Calculated properties

| Compound | Symmetry | Case | Method | Remark | log₁₀ solubility of F (F/host atomic ratio) at 100 °C | log₁₀ solubility of F (F/host atomic ratio) at 400 °C | log₁₀ solubility of F (F/host atomic ratio) at 800 °C |
|---|---|---|---|---|---|---|---|
| MoSi2 | I4/mmm | interstitial F, under 1 bar each of HF and H2, if no compound forms | PBEsol on rescaled r2SCAN geometries | not checked against measurements | -75.8 | -43.9 | -29.1 |